DFT results

We ran r2SCAN on the barium-tantalum pair (Ba_{Hf}–Ta_{Hf}) in monoclinic HfO2 [#14] and found that its metastable acceptor ionization energy (−1/0) is 0.70 eV.